{"formula": "a-SiO₂ (4.1 OH/nm²)", "case": "C atom (bonded to 3 H and O; one of 4 alike) of intact adsorbed Hf(OMe)4, at a coverage of 0.69/nm²", "xc": "r2SCAN on r2SCAN+rVV10 geometries", "remark": "one small patch, and a learned potential made the glass; the surface is metastable, as it has a lower form", "Bader atomic charge q(C) in the electronic ground state [e]": 0.46, "QTAIM charge of C in the presence of the core hole, including the hole's charge [e]": -0.55, "change in adsorbate Bader electron population from the ground state to the core-hole state (overestimates electron transfer)": 0.07, "max–min spread in initial-state C 1s chemical shifts among like atoms [eV]": 0.55}
{"formula": "neutral hydrolysis of the Si–O bond in the Ti silicate model cluster Si(OH)₃-OTi(OH)₃ in water", "case": "pure water, 3 explicit water molecules added, via the associative pathway", "xc": "r2SCAN-D4/SMD//B3LYP-D4", "remark": "this method missed its lab check; in ωB97M-V/SMD it lies below a neighboring minimum, so is no barrier from that side; includes the metal's uptake of water; the metal may hold too few waters; forms with a further bridge, which can be much lower, were left out", "free energy of TS1 (Si–O formation with H transfer) relative to the isolated reactants at 25 °C [kJ/mol]": 46.9, "ΔG_TS2 relative to the free reactants (Si-O breaking, T = 25 °C) [kJ/mol]": 60.6}
{"formula": "gas-phase dissociative electron attachment e⁻ + Nb(O)Me3 → NbMe3 + O⁻", "xc": "CCSD(T)//ωB97X-D3(BJ)", "remark": "not checked against measurements; some of this molecule's thresholds have a large triples correction", "thermodynamic threshold (T = 0 K) [eV]": 6.85}
{"formula": "cubic GaSb", "case": "silicon dopant on an antimony site (Si_Sb), N_defect = 1e20 cm^-3, charge state -1, free-carrier scattering omitted", "xc": "HSE06 (partly with r2SCAN force constants) + T-matrix and Boltzmann transport", "remark": "the same calculation in r2SCAN missed its lab check on dopants that give free carriers", "LTC at 300 K with the defect modelled solely by its mass difference ΔM [W m⁻¹ K⁻¹]": 31.2}
{"formula": "hydroxylated monoclinic ZrO2(-111), with 4.5 bridging OH per nm²", "case": "reaction EtOH → OEt* + H* (by O-H scission; EtOH = ethanol), 1.33 nm² cell, gas at 10 Pa", "xc": "transition-state theory on ωB97M-V//r2SCAN+rVV10", "remark": "r2SCAN+rVV10 missed its lab check on sticking probabilities; a lower path may exist; includes a rearrangement of the surface; with estimated vibrations", "log k (base 10, k in s⁻¹) for the surface reaction from the adsorbed state at 250 °C": 7.9}
{"formula": "loss of a neutral Ag atom on electron ionization of gaseous Ag(PH₃) to leave PH₃⁺ and 2 free electrons", "xc": "PBE0-D3(BJ)//ωB97X-D3(BJ)", "remark": "not checked against measurements", "thermodynamic threshold (T = 0 K) [eV]": 9.94}
{"formula": "uncovered (111) face of rhodium", "case": "reacted BuSH (split into C4H9S (on Rh) and H (on Rh)), at a coverage of 1.01/nm²", "xc": "r2SCAN on r2SCAN+rVV10 geometries", "remark": "other products may be lower", "work function with the adsorbate present [eV]": 4.09}
{"formula": "amorphous 1:1:2 indium-gallium-zinc oxide", "case": "In atom (bonded to 6 O; 3.39 Å from the defect) at an O vacancy (charge 0; the missing O was bonded to 1 In, 1 Ga and 2 Zn; nearest metals Ga at 1.7 Å, Zn at 1.7 Å, In at 1.8 Å, Zn at 2.3 Å and In at 3.4 Å)", "xc": "HSE06 on r2SCAN geometries", "remark": "such values missed their lab check, which had only other elements; a learned potential made the glass", "¹¹⁵In NQCC (C_Q) [MHz]": 381}
{"formula": "gas-phase reaction Se(NH2)2 → Se(NH2) + NH2", "xc": "ωB97M-V//PBE0-D3(BJ)", "remark": "not checked against measurements", "reaction enthalpy for bond cleavage at 298 K [kJ/mol]": 231.2, "ΔG_rxn at 298 K and 1 bar [kJ/mol]": 181, "ΔG_rxn at 500 K and 1 bar [kJ/mol]": 147, "ΔG_rxn at 700 K and 1 bar [kJ/mol]": 113}
{"formula": "first transition state for Si–O bond cleavage in SiF₃-OSi(OH)₂F (SiO₂ cluster model) by H₃PO₄ in water", "case": "3 further explicit waters, etchant at 1 mol/L, associative path; at this point: Si-O forms", "xc": "B3LYP-D4/C-PCM", "Si–O_LG distance (LG: leaving group) [Å]": 1.604, "imaginary-mode frequency νi (magnitude) [cm⁻¹]": 144, "r(Si–O, forming) [Å]": 2.259, "entering group–reaction centre–leaving group angle [deg]": 83}
{"formula": "gas-phase reaction SiI3N(CH3)2 → SiI3NCH3 + CH3", "xc": "optB88-vdW//PBE0-D3(BJ)", "remark": "not checked against measurements; a structure keeps a stray imaginary mode", "ΔrH(298 K) [kJ/mol]": 333.2}
{"formula": "the gas-phase reaction Hf(CH3)2Cp2 + Si(NH2)4 → Hf(NHSi(NH2)3)(CH3)2Cp + CpH", "case": "second reactant: a molecular model of an amino group; surface modeled: silicon nitride", "xc": "r2SCAN-D4//ωB97X-D3(BJ)", "remark": "not checked against measurements; another of the model's groups binds in the highest saddle, which may lie too low", "H(TS) − H(separated reactants) at 298 K on the singlet (S = 0) surface [kJ/mol]": 75.9}
{"formula": "hydroxylated monoclinic HfO₂ (1̄11) facet with 2.3 terminal OH and 2.3 μ-OH groups per nm²", "case": "C atom (in C13H17Hf; bonded to 3 H and Hf) of the adsorbed product of the step O-H* + Hf(MeCp)2Me(OMe) → O-Hf(MeCp)2Me* + MeOH, at a coverage of 0.76/nm²", "xc": "r2SCAN ΔSCF on r2SCAN+rVV10 geometries", "remark": "its lab check passed, but had no case like this; the product may have lower forms", "BE(C 1s) relative to E_vac of the surface prior to adsorption (single-line experimental calibration) [eV]": 288.07}
{"formula": "diamond-cubic Ge", "case": "substitutional lithium (Li_Ge), q = -1, S = 2/2, without phonon–carrier scattering, n_def = 1×10²⁰ cm⁻³", "xc": "r2SCAN + T-matrix and Boltzmann transport", "remark": "this method missed its lab check on dopants that give free carriers; leaves out scattering by the defect's spin or reorientation; rough, as its electronic state depends on the k-points; rough, as an atom is too loosely held to be harmonic", "lattice thermal conductivity κL at 300 K for a boundary mean free path of 20 nm [W m⁻¹ K⁻¹]": 5.85, "lattice thermal conductivity κL at 300 K for a boundary mean free path of 100 nm [W m⁻¹ K⁻¹]": 9.41, "lattice thermal conductivity κL at 300 K for a boundary mean free path of 1000 nm [W m⁻¹ K⁻¹]": 13.4}
{"formula": "amorphous SiBCN with 8% H (modelled as Si28B24N54C8H10)", "case": "reaction B-C + H2 → B-H + H-C of one molecule with one B-C bond, at one 1.72 Å bond picked for a low transition state, with the attacked B bonded to 1 N and 2 C, and the leaving C to 4 B at angles of 87°, 109° and 119° to the bond", "xc": "r2SCAN+rVV10", "remark": "barely checked against measurements; the glass is a bond-switching model; other bonds change too; this glass's gap and easiest reactions may be those of defects; probably about 0.2 eV too low, to judge by coupled cluster on molecules", "relative TS energy ΔETS (w.r.t. the gas-phase reactant and guest-free glass) [eV]": 0.45, "ETS − E(lowest state of the molecule beside the bond) [eV]": 0.61}
{"formula": "Cl_Si at the (114)[11̄0] symmetric tilt grain boundary in C11b MoSi₂", "case": "on a Si site at a distance of 0.3 Å from the grain boundary plane, 1 solute atom per 0.81 nm² of boundary", "xc": "r2SCAN", "remark": "not checked against measurements; the solute relaxes over 1 Å off that site", "impurity segregation energy with respect to a substitutional lattice site in bulk MoSi₂ (negative if bound) [eV]": -1.36}
{"formula": "Si₂H₆ adsorbate on 4H-SiC(0001) with a complete Si–H termination layer", "case": "adsorbed as the whole molecule, 1.02 per square nanometre", "xc": "HSE06-D3//r2SCAN+rVV10", "remark": "not checked against measurements", "ΔE_ads (negative means binding) [eV]": -0.33}
{"formula": "amorphous oxide of In and Zn in the atomic ratio 1:1", "case": "O atom (bonded to 2 In and 3 Zn; 3.60 Å from the defect) at interstitial H (charge -1; as a hydroxyl; nearest metals Zn at 2.0 Å, In at 2.4 Å, In at 2.7 Å, In at 2.7 Å and In at 3.0 Å)", "xc": "r2SCAN", "remark": "not checked against measurements; a learned potential made the glass; metals trap two of the electrons, and in HSE06 such forms are almost never as stable as charge +1; without the cell's charged background, about 0.2 eV higher per unit of positive charge; with the core hole its sign may differ", "initial-state oxygen 1s core-electron binding energy minus its mean value in the film without defects [eV]": 0.34, "initial-state O 1s core-level shift (CLS) from the same atom's binding energy in the pristine structure [eV]": 0.24}
{"formula": "amorphous oxide of In and Zn in the atomic ratio 1:2", "case": "Zn atom (bonded to 4 O; 2.49 Å from the defect) at interstitial H (charge -1; as a hydroxyl; nearest metals Zn at 2.5 Å, Zn at 2.5 Å, Zn at 2.7 Å, In at 2.9 Å and Zn at 3.1 Å)", "xc": "HSE06 on r2SCAN geometries", "remark": "such values missed their lab check; a learned potential made the glass; it may ionize in a larger cell; metals trap two of the electrons, and in HSE06 such forms are almost never as stable as charge +1; includes a lasting rearrangement of the glass; the sign means little, as η is near 1", "C_Q (e²qQ/h) of ⁶⁷Zn [MHz]": -15.4}
{"formula": "gas-phase dissociative ionization e⁻ + n-C4F9 → n-C3F7 + CF2⁺ + 2 e⁻", "case": "parent molecule: nonafluorobutyl radical", "xc": "r2SCAN-D4//ωB97X-D3(BJ)", "remark": "not checked against measurements", "thermodynamic threshold (T = 0 K) [eV]": 13.38}
{"formula": "aqueous half-reaction [Cu(C5H7O2)(H2O)4]⁺ + e⁻ ⇌ [Cu(C5H7O2)(H2O)] + 3 H2O", "case": "ligand, in any protonation state: acetylacetonate", "xc": "ωB97M-V/SMD//B3LYP-D4 with 12 explicit outer waters", "remark": "the method's mean absolute error on like measurements is 0.19 V", "E° vs SHE [V]": -0.15}
{"formula": "rearranged clean β-Ga₂O₃(010) following O → 2 Cl substitution at 2.9 sites/nm²", "case": "reaction O(surface) + Cl2(g) → 2 Cl(surface) + 1/2 O2(g), surface unit cell of 1.37 nm²", "xc": "r2SCAN+rVV10", "remark": "not checked against measurements; a rebuilt layer, which a real surface needn't reach", "integral reaction energy at this coverage, averaged from zero coverage [eV]": -1.85}
{"formula": "the gas-phase dissociative ionization e⁻ + AlCl2(NH2) → AlCl2 + NH2⁺ + 2 e⁻", "xc": "CCSD(T)//ωB97X-D3(BJ)", "remark": "not checked against measurements", "thermodynamic threshold (T = 0 K) [eV]": 15.73}
{"formula": "wurtzite AlN with Zn on 16.7% of the cation sites and Zr on 16.7% of the cation sites", "case": "(0001) film at -2% biaxial strain, one quasi-random Al32Zn8Zr8N48 cell, single domain", "xc": "LDA", "remark": "not checked against measurements", "elastic constant C11 [GPa]": 325, "elastic constant C12 [GPa]": 162, "elastic constant C13 [GPa]": 135, "elastic constant C33 [GPa]": 307, "elastic constant C44 [GPa]": 77}